{"formula": "MnFe3Al4", "sg": "I4/mmm", "case": "(110) surface", "xc": "PET-MAD", "adsorption energy of whole CH4 by a learned potential, which relaxed the structures [eV]": -0.10}
{"formula": "Pt4AuZn(1 3 1) surface", "sg": "Cmmm", "xc": "PET-MAD", "adsorption energy of whole CH4 by a learned potential, which relaxed the structures [eV]": -0.22}
{"formula": "Zr2Zn3Al(1 1 1) surface", "sg": "Pmm2", "xc": "PET-MAD", "adsorption energy of whole CH4 by a learned potential, which relaxed the structures [eV]": -0.44}
{"formula": "YPdAu(1 3 0) surface", "sg": "Cmcm", "xc": "PET-MAD", "adsorption energy of whole CH4 by a learned potential, which relaxed the structures [eV]": -0.36}